When Al7La2 (P-3m1) is calculated with r2SCAN meta-GGA, the closest Al–Al contact distance is 2.70 Å and the dNN(La–Al) is 3.25 Å.

When SnIn2I8 (C2/m) is calculated with r2SCAN+rVV10, the dNN(In–I) is 2.69 Å and the dNN(Sn–I) is 3.17 Å.

When Y3Se (R-3m) is calculated with r2SCAN+rVV10, the dNN(Y–Se) is 2.88 Å and the closest Y–Y contact distance is 3.64 Å.

We ran r2SCAN+rVV10 on C8H3ClN3OS4 (Pna21) and found that its dNN(C–H) is 1.09 Å, its dNN(C–N) is 1.16 Å, its dNN(C–O) is 1.25 Å, its closest C–C contact distance is 1.39 Å, its dNN(N–S) is 1.60 Å and its dNN(C–S) is 1.71 Å.

When ZnAuAgTi (F-43m) is calculated with r2SCAN meta-GGA, the dNN(Ag–Zn) is 2.75 Å, the dNN(Ti–Ag) is 2.75 Å and the dNN(Ti–Au) is 2.75 Å.

We ran r2SCAN+U on Li2CuF4 (P4122) and found that its dNN(Li–F) is 1.89 Å and its dNN(Cu–F) is 1.92 Å.

We ran r2SCAN meta-GGA on SrN3Cl (P21/m) and found that its closest N–N contact distance is 1.16 Å, its dNN(Sr–N) is 2.78 Å and its dNN(Sr–Cl) is 3.01 Å.

We ran r2SCAN meta-GGA on Sn4CuPdBa2 (Amm2) and found that its dNN(Cu–Sn) is 2.65 Å, its dNN(Pd–Sn) is 2.71 Å and its dNN(Ba–Sn) is 3.58 Å.